clean tungsten (110) surface, tricarbonyl(trimethylenemethane)ruthenium adsorbed on a full inhibitor layer of trimethoxy(propyl)silane (bound by Si(nPr)(OMe)3 → SiC5H13O2* + CH2O* + ½ H2; 2.0 per nm²), 1.48 nm² supercell, gas pressure 10 Pa; transition-state theory on rev-vdW-DF2//r2SCAN+rVV10 (remark: not checked against measurements; with estimated vibrations); log10 of the equilibrium fractional coverage by the intact molecule, ignoring reactions (250 °C) -8.9
amorphous Al2O3 with 7.2 OH/nm², dicarbonyl(methylcyclopentadienyl)(nitrosyl)molybdenum adsorbed on a full inhibitor layer of bis(dimethylamino)dimethylsilane (bound by SiMe2(NMe2)2 + H* → SiC4H12N* + C2H7N; 1.8 per nm²), less one molecule per cell,, 1.11 nm² supercell, gas pressure 10 Pa; transition-state theory on rev-vdW-DF2//r2SCAN+rVV10 (remark: not checked against measurements; one patch of a glass that a learned potential made; the slab has a lower form; with estimated vibrations); log10 of the equilibrium fractional coverage by the intact molecule, ignoring reactions (250 °C) -7.0
methylated amorphous SiO2 as a model for SiOCH, with 2.8 Si–CH3 nm⁻² and 1.4 OH nm⁻², MoO2Cl2 adsorbed on a full inhibitor layer of trimethoxy(propyl)silane (bound by Si(nPr)(OMe)3 + H* → SiC5H13O2* + CH4O; 0.7 per nm²), 1.45 nm² supercell, gas pressure 10 Pa; transition-state theory on ωB97M-V//r2SCAN+rVV10 (remark: not checked against measurements; one patch of a glass that a learned potential made; the slab may have a lower form; with estimated vibrations); log10 of the equilibrium fractional coverage by the intact molecule, ignoring reactions (400 °C) -9.9
bare Ru(0001), (cyclopentadienyl)trimethoxohafnium adsorbed on a full inhibitor layer of acetylacetone (enol) (bound by Hacac → C5H7O2* + ½ H2; 2.5 per nm²), 1.57 nm² cell, gas at 10 Pa; transition-state theory on rev-vdW-DF2//r2SCAN+rVV10 (remark: not checked against measurements; with estimated vibrations); log10 of the equilibrium fractional coverage by the intact molecule, ignoring reactions (250 °C) -8.1
clean TiN (100) facet, bis(cyclopentadienyl)dihydridomolybdenum adsorbed on a full inhibitor layer of butanethiol (bound by BuSH → C4H9S* + ½ H2; 5.6 per nm²), 1.78 nm² supercell, gas pressure 10 Pa; transition-state theory on optB88-vdW//r2SCAN+rVV10 (remark: not checked against measurements; the reference layer relaxed to a lower form; with estimated vibrations); log10 of the equilibrium fractional coverage by the intact molecule, ignoring reactions (250 °C) -8.8
amorphous Ta2O5 with 4.7 OH/nm², HfCl4 adsorbed on a full inhibitor layer of ethanol (bound by EtOH + OH* → C2H5O* + H2O; 4.7 per nm²), less one molecule per cell,, 1.27 nm² supercell, gas pressure 10 Pa; transition-state theory on ωB97M-V//r2SCAN+rVV10 (remark: not checked against measurements; one patch of a glass that a learned potential made; the slab has a lower form; with estimated vibrations); log10 of the equilibrium fractional coverage by the intact molecule, ignoring reactions (250 °C) 0.0
amorphous Si3N4 with 4.3 NH2 and 4.3 NH per nm², (cyclopentadienyl)tris(dimethylamido)hafnium adsorbed on a full inhibitor layer of methanesulfonic acid (bound by MeSO3H + NH2* → CH3SO3* + NH3; 3.4 per nm²), 1.16 nm² cell, gas at 10 Pa; transition-state theory on optB88-vdW//r2SCAN+rVV10 (remark: not checked against measurements; one patch of a glass that a learned potential made; the slab has a lower form; with estimated vibrations); log10 of the equilibrium fractional coverage by the intact molecule, ignoring reactions (250 °C) -6.2
clean molybdenum (110) surface, MoCl5 adsorbed on a full inhibitor layer of pyrrole (bound by pyrrole → C4H4N* + ½ H2; 4.6 per nm²), less one molecule per cell,, 1.54 nm² supercell, gas pressure 10 Pa; transition-state theory on r2SCAN+rVV10 (remark: not checked against measurements; the inhibitors move aside, over an unknown barrier; with estimated vibrations); log10 of the equilibrium fractional coverage by the intact molecule, ignoring reactions (400 °C) 0.0
amorphous TiO2 with 4.1 OH/nm², MoO2Cl2 adsorbed on a full inhibitor layer of (dimethylamino)trimethylsilane (bound by SiMe3(NMe2) + H* → SiC3H9* + C2H7N; 3.4 per nm²), 1.46 nm² supercell, gas pressure 10 Pa; transition-state theory on HSE06-D3(BJ)//r2SCAN+rVV10 (remark: not checked against measurements; one patch of a glass that a learned potential made; with estimated vibrations); log10 of the equilibrium fractional coverage by the intact molecule, ignoring reactions (400 °C) -8.7
clean copper (111) surface, tetrakis(dimethylamido)hafnium adsorbed on a full inhibitor layer of pivalic acid (bound by tBuCOOH → C5H9O2* + ½ H2; 3.4 per nm²), 1.48 nm² supercell, gas pressure 10 Pa; transition-state theory on rev-vdW-DF2//r2SCAN+rVV10 (remark: not checked against measurements; with estimated vibrations); log10 of the equilibrium fractional coverage by the intact molecule, ignoring reactions (250 °C) -11.1
amorphous HfO2 with 6.7 OH/nm², (cyclopentadienyl)tris(dimethylamido)hafnium adsorbed on a full inhibitor layer of hexafluoroacetylacetone (enol) (bound by Hhfac + OH* → C5HO2F6* + H2O; 2.5 per nm²), 1.19 nm² supercell, gas pressure 10 Pa; transition-state theory on HSE06-D3(BJ)//r2SCAN+rVV10 (remark: not checked against measurements; one patch of a glass that a learned potential made; with estimated vibrations); log10 of the equilibrium fractional coverage by the intact molecule, ignoring reactions (250 °C) -10.2